DFT results

Task: estimate the r2SCAN result for ScZr₄Ti [C2/c, no. 15].
Answer: permittivity at 633 nm (ε1) -2.3 and permittivity at 633 nm (ε2) 27

Q: What does r2SCAN give for Ba₃In₄Sn₄ [Immm, no. 71]?
A: The permittivity at 633 nm (ε1) is -2.2 and the permittivity at 633 nm (ε2) is 22.

Q: What does r2SCAN give for Ta₂NiRh [P4mm, no. 99]?
A: The permittivity at 633 nm (ε1) is 3.1 and the permittivity at 633 nm (ε2) is 27.

Task: estimate the r2SCAN result for La₂IrPt [Amm2, no. 38].
Answer: permittivity at 633 nm (ε1) 5.0 and permittivity at 633 nm (ε2) 26

Q: What does r2SCAN give for TiNb₃C₄ [Cmmm, no. 65]?
A: The permittivity at 633 nm (ε1) is 1.7 and the permittivity at 633 nm (ε2) is 10.

Q: What does r2SCAN+rVV10 give for La₃HfAs₄ [Cmmm, no. 65]?
A: The permittivity at 633 nm (ε1) is 10 and the permittivity at 633 nm (ε2) is 9.3.

Task: estimate the r2SCAN result for Ca₃IrIn [Fmmm, no. 69].
Answer: permittivity at 633 nm (ε1) -6.8 and permittivity at 633 nm (ε2) 13

Q: What does r2SCAN give for LaYRh₄ [F-43m, no. 216]?
A: The permittivity at 633 nm (ε1) is -13 and the permittivity at 633 nm (ε2) is 28.

Task: estimate the r2SCAN result for BaMg₂Ni [Cmcm, no. 63].
Answer: permittivity at 633 nm (ε1) -5.2 and permittivity at 633 nm (ε2) 15

Q: What does r2SCAN give for Mg₂Zr₃Rh₃ [P6₃/mcm, no. 193]?
A: The permittivity at 633 nm (ε1) is -0.64 and the permittivity at 633 nm (ε2) is 23.

Task: estimate the r2SCAN result for TiCoGe [P-62m].
Answer: permittivity at 633 nm (ε1) 18 and permittivity at 633 nm (ε2) 28

Q: What does r2SCAN give for Hf2ZrB6 [P6/mmm]?
A: The permittivity at 633 nm (ε1) is 3.1 and the permittivity at 633 nm (ε2) is 22.

Q: What does r2SCAN give for Sc₄IrCu₃ [R-3m, no. 166]?
A: The permittivity at 633 nm (ε1) is -1.7 and the permittivity at 633 nm (ε2) is 10.

Task: estimate the r2SCAN result for Y6P3TeSe2 [C2/m].
Answer: permittivity at 633 nm (ε1) 3.0 and permittivity at 633 nm (ε2) 2.6

Q: What does r2SCAN+rVV10 give for La₆AsSe₃S₂ [C2/m, no. 12]?
A: The permittivity at 633 nm (ε1) is 0.09 and the permittivity at 633 nm (ε2) is 1.9.

Q: What does r2SCAN give for MgPt₃Ga₂ [P6/mmm, no. 191]?
A: The permittivity at 633 nm (ε1) is -4.2 and the permittivity at 633 nm (ε2) is 11.

Q: What does r2SCAN give for Mg₂RuIrSn₄ [Amm2, no. 38]?
A: The permittivity at 633 nm (ε1) is 7.6 and the permittivity at 633 nm (ε2) is 20.

Q: What does r2SCAN give for YNi₂Cu₄ [I4/mmm, no. 139]?
A: The permittivity at 633 nm (ε1) is -5.1 and the permittivity at 633 nm (ε2) is 17.

Q: What does r2SCAN give for YPtZn [Pnma]?
A: The permittivity at 633 nm (ε1) is -3.0 and the permittivity at 633 nm (ε2) is 13.

Task: estimate the r2SCAN result for HfZrS [C2/m, no. 12].
Answer: permittivity at 633 nm (ε1) 4.4 and permittivity at 633 nm (ε2) 17

Task: estimate the r2SCAN result for CrMn₂B₆ [Immm, no. 71].
Answer: permittivity at 633 nm (ε1) 14 and permittivity at 633 nm (ε2) 22

Task: estimate the r2SCAN result for ZrTaP [Pnma, no. 62].
Answer: permittivity at 633 nm (ε1) 3.8 and permittivity at 633 nm (ε2) 25

Task: estimate the r2SCAN result for Sc3CBi [Pm-3m].
Answer: permittivity at 633 nm (ε1) 2.1 and permittivity at 633 nm (ε2) 9.4

Q: What does r2SCAN give for Ca3Cu2Si3 [Cmcm]?
A: The permittivity at 633 nm (ε1) is 4.0 and the permittivity at 633 nm (ε2) is 17.